DFT (r2SCAN) gives tetragonal PbTl2GeSe4 (I-42m) a formation energy of -0.5 eV per atom.
r2SCANh gives BaHgO2 (R-3m) a formation energy of -1.8 eV per atom.
r2SCAN+U gives monoclinic CrAs2O7 (P2_1/c) a formation energy of -1.5 eV per atom.
DFT-PBE predicts that tetragonal cesium perrhenate (I4_1/a) (without spin polarization) has a formation energy of -2.0 eV per atom. In the lab, CsReO4 (Pnma) shows a formation enthalpy of -1076 kJ/mol (298 K).
DFT (r2SCAN) gives tetragonal Hg2SiTe4 (I-4) a formation energy of -0.2 eV per atom.
DFT (r2SCAN) gives Ca3GdSi8 (P-4m2) a formation energy of -0.5 eV per atom.
HSEsol gives Ti3Se2S2Cl4 (P2/m) a formation energy of -1.5 eV per atom.
r2SCAN+rVV10 gives tetragonal HgNa4F4 (I4/mmm) a formation energy of -2.6 eV per atom.
DFT-PBE gives tetragonal IrPrSi3 (I4mm) a formation energy of -0.8 eV per atom.
DFT (r2SCAN) predicts that NaBC5 (Pm) (no spin) has a formation energy of -0.1 eV per atom.
DFT-PBE predicts that Ca4In2N (I41/amd) has a formation energy of -0.7 eV per atom.
r2SCAN+U predicts that orthorhombic TiLi4F7 (Imm2) has a formation energy of -3.3 eV per atom.
hybrid DFT (HSE06) predicts that CrVO4-type TiPO4 (Cmcm) has a formation energy of -2.7 eV per atom.
DFT-PBE predicts that Na3AlP2 (Ibam) has a formation energy of -0.5 eV per atom.
PBE+D3 predicts that triclinic H2Cl2O5 (P1) has a formation energy of -0.3 eV per atom.
r2SCAN+U gives monoclinic Cr2BaO4 (P2_1/m) a formation energy of -2.6 eV per atom.
DFT-PBE gives C15 Co2Ti (Fd-3m) a formation energy of -0.3 eV per atom.
DFT (r2SCAN) gives tetragonal Tl2CsF7 (I4/mmm) a formation energy of -2.2 eV per atom.
r2SCAN+U predicts that monoclinic CrAlLi2O4 (P2/m) has a formation energy of -2.7 eV per atom.
r2SCAN+rVV10 gives Rb2Ba2V3F12 (R-3) a formation energy of -3.4 eV per atom.
DFT-PBE predicts that tetragonal PdCo2MnN (P4/mmm) has a formation energy of -0.1 eV per atom.
DFT (r2SCAN) predicts that Cu2S (C2) (no spin) has a formation energy of -0.2 eV per atom. In experiments on Cu2S (orthorhombic), the formation enthalpy is -79.5 kJ/mol, or -0.275 eV/atom (298 K).
DFT-PBE predicts that rhombohedral TiSi2C3 (R3m) has a formation energy of -0.1 eV per atom.
optB86b-vdW gives orthorhombic BaTe2S (Cmcm) a formation energy of -1.0 eV per atom.
r2SCANh gives cubic BiLaBa2O6 (Fm-3m) a formation energy of -2.6 eV per atom.
r2SCAN+U+rVV10 predicts that rhombohedral NiFeO3H (R3m) has a formation energy of -1.4 eV per atom.
HSEsol predicts that tetragonal HgCs2GeTe4 (I-42m) has a formation energy of -0.6 eV per atom.
DFT (r2SCAN) gives rhombohedral CaC2O5 (R-3c) a formation energy of -1.6 eV per atom.
DFT (r2SCAN) predicts that LuNiIn (P-62m) has a formation energy of -0.5 eV per atom.
DFT (r2SCAN) predicts that cubic ReK3H6 (Fm-3m) has a formation energy of -0.1 eV per atom.
r2SCAN+D4 predicts that SbPH3Cl3 (P21/m) has a formation energy of -0.6 eV per atom.
r2SCAN+rVV10 gives monoclinic MnMgPN3 (Cc) a formation energy of -0.9 eV per atom.